According to r2SCAN+rVV10, Pr2(C2O4)3·6H2O (P-1, No. 2) has a number of 5d electrons per praseodymium atom in filled states of 1.1, an occupied Pr 5d band centre relative to the VBM of -3.99 eV, a number of 1s electrons per hydrogen atom in filled states of 0.4, an occupied H 1s band centre relative to the VBM of -7.08 eV, a number of 2p electrons per carbon atom in filled states of 1.9 and an occupied C 2p band centre relative to the VBM of -6.43 eV.

At the r2SCAN+rVV10 level, C9H9Cl2NO (P-1, No. 2) shows an E_f of -0.14 eV atom⁻¹.